At the r2SCAN+rVV10 level, (Al, Nb) co-doped monoclinic HfO2 (P21/c) with 12.5% Al and 12.5% Nb on the cation sites (fully relaxed, single Hf24Al4Nb4O64 SQS) shows an effective coordination number of O of 3.2 and a mean bond length of O of 2.080 Å. According to r2SCAN+rVV10, vacancy-compensated antipolar Pbca-ZrO2 (3.12 cation% Y, 3.12 cation% Sc, 1.56% of O sites vacant) (fully relaxed, single Zr30YScO63 SQS) has an effective coordination number of O of 3.4 and a mean bond length of O of 2.147 Å. According to r2SCAN+rVV10, Ti-doped polar orthorhombic Hf0.5Zr0.5O2 (Pca2₁) with Ti on 6.25% of cation sites (in-plane lattice fixed to the polar phase's (111) plane at 0% biaxial strain, most stable orientation of this phase, one Hf15Zr15Ti2O64 special quasirandom structure) has an effective coordination number of O of 3.4 and a mean bond length of O of 2.125 Å. According to r2SCAN+rVV10, (Gd, Nb) co-doped monoclinic HfO2 (P21/c) with 6.25% Gd and 6.25% Nb on the cation sites (fully relaxed, single Hf28Gd2Nb2O64 SQS) has an effective coordination number of O of 3.4 and a mean bond length of O of 2.127 Å. At the r2SCAN+rVV10 level, (Ga, Nb) co-doped monoclinic ZrO2 (P21/c) with 12.5% Ga and 12.5% Nb on the cation sites (fully relaxed, single Zr24Ga4Nb4O64 SQS) shows an effective coordination number of O of 3.2 and a mean bond length of O of 2.101 Å. At the r2SCAN+rVV10 level, Hf0.5Zr0.5O2 (polar orthorhombic Pca2₁) doped with La on 12.5% of the cation sublattice and charge-balanced by vacancies on 3.12% of O sites ((001) film, +2% epitaxial strain, one Hf14Zr14La4O62 SQS supercell) (remark: the polar phase is strongly distorted) shows an effective coordination number of O of 3.1 and a mean bond length of O of 2.153 Å. According to r2SCAN+rVV10, orthorhombic antipolar Hf0.5Zr0.5O2 (space group No. 61, Pbca) containing gallium on 6.25% of its cation sites and charge-balancing oxygen vacancies on 1.56% of its O sites (in-plane lattice fixed to the polar phase's (001) plane at -3% biaxial strain, most stable orientation of this phase, one Hf15Zr15Ga2O63 special quasirandom structure) has an effective coordination number of O of 3.4 and a mean bond length of O of 2.119 Å. According to r2SCAN+rVV10, polar orthorhombic (Pca21) Hf0.5Zr0.5O2 with Ce on 25% of the cation sites (stress-free, one quasi-random Hf12Zr12Ce8O64 cell) has an effective coordination number of O of 3.3 and a mean bond length of O of 2.171 Å. At the r2SCAN+rVV10 level, Hf0.5Zr0.5O2 with the monoclinic P21/c structure, Be acceptors on 3.12% of the cation sublattice, O-site vacancies (1.56%) providing charge compensation (in-plane lattice fixed to the polar phase's (001) plane at +2% biaxial strain, most stable orientation of this phase, one Zr16Hf15BeO63 special quasirandom structure) shows an effective coordination number of O of 3.3 and a mean bond length of O of 2.102 Å. At the r2SCAN+rVV10 level, polar o-ZrO2 co-doped on the cation sublattice with La (6.25%) and Ta (6.25%) (fully relaxed, single Zr28La2Ta2O64 SQS) shows an effective coordination number of O of 3.3 and a mean bond length of O of 2.144 Å. At the r2SCAN+rVV10 level, Hf0.5Zr0.5O2 with the monoclinic P21/c structure, Sc acceptors on 6.25% of the cation sublattice, O-site vacancies (1.56%) providing charge compensation (in-plane lattice fixed to the polar phase's (001) plane at 0% biaxial strain, most stable orientation of this phase, one Hf15Zr15Sc2O63 special quasirandom structure) shows an effective coordination number of O of 3.4 and a mean bond length of O of 2.130 Å. According to r2SCAN+rVV10, orthorhombic antipolar Hf0.5Zr0.5O2 (space group No. 61, Pbca) containing calcium on 3.12% of its cation sites and charge-balancing oxygen vacancies on 1.56% of its O sites (in-plane lattice fixed to the polar phase's (001) plane at +3% biaxial strain, most stable orientation of this phase, one Zr16Hf15CaO63 special quasirandom structure) has an effective coordination number of O of 3.4 and a mean bond length of O of 2.155 Å. According to r2SCAN+rVV10, polar o-HfO2 co-doped on the cation sublattice with Y (6.25%) and Ta (6.25%) ((001) film, -2% epitaxial strain, one Hf28Y2Ta2O64 SQS supercell) has an effective coordination number of O of 3.4 and a mean bond length of O of 2.112 Å. According to r2SCAN+rVV10, Sn-doped m-Hf0.5Zr0.5O2 (P21/c), 37.5 cat% Sn (fully relaxed, single Sn12Hf10Zr10O64 SQS) (remark: the monoclinic phase is strongly distorted) has an effective coordination number of O of 3.0 and a mean bond length of O of 2.095 Å. At the r2SCAN+rVV10 level, Zn0.67Mg0.33O (wurtzite), Ga content 12.5% of cation sites, compensating cation vacancies 6.25% of cation sites (fully relaxed, single Zn23Mg16Ga6O48 SQS) shows an effective coordination number of O of 3.7 and a mean bond length of O of 1.945 Å. At the r2SCAN+rVV10 level, vacancy-compensated antipolar Pbca-ZrO2 (12.5 cation% Y, 6.25 cation% Ti, 3.12% of O sites vacant) (fully relaxed, single Zr26Y4Ti2O62 SQS) shows an effective coordination number of O of 3.3 and a mean bond length of O of 2.132 Å. At the r2SCAN+rVV10 level, P42/nmc tetragonal Hf0.5Zr0.5O2, Gd on 6.25% of cation sites, compensating O vacancies on 1.56% of O sites (in-plane lattice fixed to the polar phase's (001) plane at 0% biaxial strain, most stable orientation of this phase, one Hf15Zr15Gd2O63 special quasirandom structure) shows an effective coordination number of O of 3.3 and a mean bond length of O of 2.145 Å. At the r2SCAN+rVV10 level, P42/nmc tetragonal Hf0.5Zr0.5O2, Sr on 9.38% of cation sites, compensating O vacancies on 4.69% of O sites (fully relaxed, single Zr15Hf14Sr3O61 SQS) (remark: the tetragonal cell is distorted, and is tetragonal only on average; nearer to cubic than to tetragonal) shows an effective coordination number of O of 3.4 and a mean bond length of O of 2.157 Å. According to r2SCAN+rVV10, nonpolar orthorhombic Pbcn HfO2 co-doped with 3.12 cat.% La and 3.12 cat.% Al and charge-compensated by vacancies on 1.56% of the oxygen sites (fully relaxed, single Hf30LaAlO63 SQS) has an effective coordination number of O of 2.9 and a mean bond length of O of 2.076 Å. At the r2SCAN+rVV10 level, monoclinic HfO2 of space group P21/c doped with Al (3.12% of cation sites) and Sc (3.12% of cation sites), compensated by vacancies on 1.56% of O sites (fully relaxed, single Hf30AlScO63 SQS) shows an effective coordination number of O of 3.4 and a mean bond length of O of 2.116 Å. At the r2SCAN+rVV10 level, antipolar o-Hf0.5Zr0.5O2 (Pbca) with Ce substituted at 6.25% of the cation sites (in-plane lattice fixed to the polar phase's (111) plane at +3% biaxial strain, most stable orientation of this phase, one Hf15Zr15Ce2O64 special quasirandom structure) shows an effective coordination number of O of 3.4 and a mean bond length of O of 2.168 Å. According to r2SCAN+rVV10, polar o-HfO2 co-doped on the cation sublattice with La (3.12%) and Ta (3.12%) (fully relaxed, single Hf30LaTaO64 SQS) has an effective coordination number of O of 3.4 and a mean bond length of O of 2.130 Å. At the r2SCAN+rVV10 level, monoclinic HfO2 of space group P21/c doped with Gd (6.25% of cation sites) and Ce (3.12% of cation sites), compensated by vacancies on 1.56% of O sites (fully relaxed, single Hf29Gd2CeO63 SQS) shows an effective coordination number of O of 3.4 and a mean bond length of O of 2.136 Å. According to r2SCAN+rVV10, tetragonal (P42/nmc) HfO2 co-doped with 12.5 at.% Sc and 12.5 at.% Ta (cation basis) (fully relaxed, single Hf24Sc4Ta4O64 SQS) (remark: the tetragonal cell is distorted, and is tetragonal only on average) has an effective coordination number of O of 3.2 and a mean bond length of O of 2.112 Å. At the r2SCAN+rVV10 level, tetragonal (P42/nmc) ZrO2 co-doped with 9.38 at.% Y and 9.38 at.% V (cation basis) (fully relaxed, single Zr26Y3V3O64 SQS) shows an effective coordination number of O of 2.9 and a mean bond length of O of 2.072 Å. According to r2SCAN+rVV10, vacancy-compensated antipolar Pbca-ZrO2 (12.5 cation% Gd, 6.25 cation% Ge, 3.12% of O sites vacant) (fully relaxed, single Zr26Gd4Ge2O62 SQS) has an effective coordination number of O of 3.1 and a mean bond length of O of 2.119 Å. According to r2SCAN+rVV10, layered hexagonal (held flat) AlN with Zn on 2.08% of the cation sites and O on 2.08% of the anion sites (stress-free, one quasi-random Al47ZnN47O cell) has an effective coordination number of O of 4.0 and a mean bond length of O of 1.960 Å. At the r2SCAN+rVV10 level, Hf0.5Zr0.5O2 (polar orthorhombic Pca2₁) doped with Ca on 6.25% of the cation sublattice and charge-balanced by vacancies on 3.12% of O sites ((111) film, +2% epitaxial strain, one Hf15Zr15Ca2O62 SQS supercell) shows an effective coordination number of O of 3.3 and a mean bond length of O of 2.145 Å. According to r2SCAN+rVV10, Hf0.5Zr0.5O2 (polar orthorhombic Pca2₁) doped with Sr on 3.12% of the cation sublattice and charge-balanced by vacancies on 1.56% of O sites (fully relaxed, single Zr16Hf15SrO63 SQS) has an effective coordination number of O of 3.4 and a mean bond length of O of 2.137 Å. At the r2SCAN+rVV10 level, antipolar orthorhombic Hf0.5Zr0.5O2 (space group Pbca) with substitutional germanium at 3.12% of cation sites and charge-uncompensated vacancies at 3.12% of O sites (fully relaxed, single Zr16Hf15GeO62 SQS) shows an effective coordination number of O of 3.4 and a mean bond length of O of 2.135 Å. According to r2SCAN+rVV10, polar o-HfO2 co-doped on the cation sublattice with Lu (3.12%) and Nb (3.12%) (fully relaxed, single Hf30LuNbO64 SQS) has an effective coordination number of O of 3.4 and a mean bond length of O of 2.129 Å. At the r2SCAN+rVV10 level, tetragonal P42/nmc Hf0.5Zr0.5O2 co-doped with V on 12.5% of cation sites and N on 6.25% of anion sites (fully relaxed, single Hf14Zr14V4O60N4 SQS) (remark: the tetragonal cell is distorted, and is tetragonal only on average) shows an effective coordination number of O of 3.1, a mean bond length of O of 2.093 Å, an effective coordination number of N of 1.0 and a mean bond length of N of 1.667 Å.